Computed values

monoclinic HfO2 (P21/c, #14), (S_O + W_Hf) complex, charge 0, spin 1, on the O site with 3 Hf at a mean 2.08 Å, about C1 symmetry, nucleus: Hf with 6 O at 2.03 to 2.25 Å and 1 S at 2.53 Å, 3.49 Å from the atom with the most spin
functional: HSE06
remark: hardly checked against measurements for such a metal; the isotropic part lacks core polarization
¹⁷⁷Hf A-tensor eigenvalue of smallest magnitude: 14.7 MHz
¹⁷⁷Hf HFC principal value Aii (second largest in magnitude): 15.0 MHz
largest-magnitude principal value of the ¹⁷⁷Hf hyperfine tensor: 16.8 MHz